CuSO4, 2D form | PBEsol+SOC | maximum local spin moment 0.576 Bohr magnetons | max. abs. orbital moment on a single atom 0.056 Bohr magnetons
CuNiV2O7 (Cc) | AM05 (remark: doubtful: the run may have ended in a false, metastable or unconverged electronic or spin state) | maximum local spin moment 1.449 Bohr magnetons
α-Mg2C3, Re_Mg, 1 in 16 | DFT (r2SCAN) (remark: doubtful) | maximum local spin moment 0.368 Bohr magnetons
Mg2VI6 (P-31m, no. 162), 2D form, 2 layers | HSE12 | maximum local spin moment 2.685 Bohr magnetons
AlNbO4 (F-43m, no. 216), P_O, 1 in 16 | AM05 (remark: doubtful: differences from other cells or methods may come from unequal k-meshes, smearings or other settings) | maximum local spin moment 0.373 Bohr magnetons
UCrO4 (001) surface (P21/c, no. 14), 5.3 Å film | DFT-PBEsol | maximum local spin moment 2.280 Bohr magnetons
Ag2Cu2TeO6, film with its surfaces parallel to the (010) planes, about 9 Å thick (on the ordered crystal's own axes), with Zn for the outermost Cu | DFT-PBEsol (remark: doubtful) | maximum local spin moment 0.559 Bohr magnetons
U4Te3O4 (I4/mmm, no. 139) | MS-B86bl | maximum local spin moment 2.499 Bohr magnetons
Li2FeBr4 (Cmmm) | DFT (r2SCAN) | maximum local spin moment 3.626 Bohr magnetons
Ga2V2O7 (110) surface (C2/m, no. 12), 4.9 Å film | hybrid DFT (HSE06) | maximum local spin moment 0.793 Bohr magnetons
Ir3In7 (Im-3m, no. 229), Ir_In^0 (7-fold site), 40-atom cell | hybrid DFT (HSE06) | maximum local spin moment 0.698 Bohr magnetons
ZrTiSn (I4/mmm, no. 139) | HISS (remark: doubtful) | maximum local spin moment 1.100 Bohr magnetons